Computed values

According to SOGGA11, rhombohedral Ba$_{2}$CuIr [R3m] (external pressure of 0.5 GPa) has a density of states within about 0.2 eV of the Fermi level of 0.685 states/eV per atom.
At the DFT (r2SCAN) level, δ-NbNi$_{3}$ (uniaxial strain ∥ [010]: +2%) shows a density of states within about 0.2 eV of the Fermi level of 0.649 states/eV per atom, an energy relative to the unstrained cell of 4.284 meV/atom and a uniaxial stress, positive in tension of 5.509 GPa.
According to rMS-RPBEl, tetragonal BCaNPt [P4/nmm] has a density of states within about 0.2 eV of the Fermi level of 0.136 states/eV per atom.
At the DFT-PBEsol level, hexagonal B$_{2}$Co$_{3}$Sc [P6/mmm] shows a density of states within about 0.2 eV of the Fermi level of 0.511 states/eV per atom.
In experiments on unstrained Pt3V (phase not stated), the ordered moment is 1 μB (for V, 1.7 K, atomically ordered). At the DFT (r2SCAN) level, L12 Pt$_{3}$V (uniaxial strain ∥ [111]: -1%) shows a density of states within about 0.2 eV of the Fermi level of 0.932 states/eV per atom, a spin polarisation near the Fermi level of 61.82 %, a largest spin moment on one atom of 1.728 μB, an energy relative to the unstrained cell of 1.700 meV/atom and a uniaxial stress, positive in tension of -3.742 GPa.
At the MS-PBEl level, hexagonal S$_{2}$W [P6$_{3}$mc] (same cell size and shape as SnS$_{2}$) shows a density of states within about 0.2 eV of the Fermi level of 0.762 states/eV per atom.
According to DFT (LDA), tetragonal AgTiZr [I4mm] (uniaxial strain ∥ [100]: +2%) has a density of states within about 0.2 eV of the Fermi level of 0.704 states/eV per atom and a mean Fermi velocity of 3.189 10⁵ m/s.
According to DFT (LDA), trigonal GaGe$_{2}$SbSe$_{5}$ [P3m1] (same cell size and shape as ScGe$_{2}$SbSe$_{5}$) has a density of states within about 0.2 eV of the Fermi level of 0.282 states/eV per atom.
At the DFT (r2SCAN) level, hexagonal Co$_{2}$ILa$_{2}$ [P$\bar{6}$m2] shows a density of states within about 0.2 eV of the Fermi level of 0.762 states/eV per atom, a Drude plasma energy (mean over directions) of 2.052 eV, a Drude plasma energy (in the basal plane) of 2.500 eV, a Drude plasma energy (along c) of 0.366 eV, a resistivity times mean free path, ρλ (mean over directions) of 30.56 10⁻¹⁶ Ω m² and a resistivity times mean free path, ρλ (in the basal plane) of 20.59 10⁻¹⁶ Ω m².
At the DFT (r2SCAN) level, rhombohedral Ga$_{2}$InSe$_{2}$ [R3m] shows a density of states within about 0.2 eV of the Fermi level of 0.265 states/eV per atom.
According to hybrid DFT (HSE06), orthorhombic CrTi$_{2}$ [Cmcm] (external pressure of 4 GPa) has a density of states within about 0.2 eV of the Fermi level of 0.860 states/eV per atom.
According to optB88-vdW, tetragonal LaP$_{2}$Zn$_{2}$ [I4/mmm] has a density of states within about 0.2 eV of the Fermi level of 0.292 states/eV per atom.
At the WC level, tetragonal AgFe$_{2}$Ni$_{3}$ [P4/mmm] shows a density of states within about 0.2 eV of the Fermi level of 0.780 states/eV per atom, a spin polarisation near the Fermi level of -52.91 % and a largest spin moment on one atom of 2.600 μB.
In the lab, unstrained Ag (Fm-3m) shows a plasma energy of 9.1 eV (Drude model parameter), a plasma energy of 9.1 eV (300 K, infrared Drude fit) and a plasma energy of 9.2 eV (Drude plasma energy). At the WC level, cubic Ag [Fm$\bar{3}$m] (uniaxial strain ∥ [111]: +0.8%) shows a density of states within about 0.2 eV of the Fermi level of 0.270 states/eV per atom, a mean Fermi velocity of 14.01 10⁵ m/s, a Drude plasma energy (mean over directions) of 9.039 eV, a Drude plasma energy (in the basal plane) of 9.049 eV, a Drude plasma energy (along c) of 9.020 eV and a resistivity times mean free path, ρλ (mean over directions) of 8.575 10⁻¹⁶ Ω m².
According to r2SCAN+SOC, Sc2HfN [Immm] (-1.2% biaxial strain in the (001) plane) has a density of states within about 0.2 eV of the Fermi level of 0.743 states/eV per atom and a mean Fermi velocity of 2.827 10⁵ m/s.
When Mn4N (Pm-3m) is measured, the ordered moment is 3.7 μB (for Mn, 300 K, corner Mn site, neutron diffraction). According to hybrid DFT (HSE06), antiperovskite Mn4N [Pm-3m] has a density of states within about 0.2 eV of the Fermi level of 0.527 states/eV per atom, a spin polarisation near the Fermi level of -82.03 % and a largest spin moment on one atom of 4.202 μB.